{"formula": "Li2CrO2F", "sg": "P-3m1", "case": "neutral O interstitial, 24-atom cell", "xc": "r²SCAN+rVV10", "remark": "not the ground state", "total spin moment per cell [Bohr magnetons]": 12, "largest single-site spin moment (m_max) [Bohr magnetons]": 2.565}
{"formula": "PbTa2K3O9", "sg": "P-3m1, no. 164", "case": "neutral Ta self-interstitial (Ta_i), 30-atom cell, from the pure elements", "xc": "PET-OMAD-S (machine-learned potential)", "formation energy [eV]": -5.1}
{"formula": "YNi2Al3", "sg": "P6/mmm", "xc": "optB88-vdW", "density of states N(E) averaged over approximately E_F ± 0.4 eV [states/eV per atom]": 0.464}
{"formula": "B5N3P2", "sg": "Imm2, no. 44", "xc": "DFT-HSE06", "calculated largest E_g near the Fermi energy [eV]": 0.942, "calculated occupied-unoccupied gap [eV]": 0.942}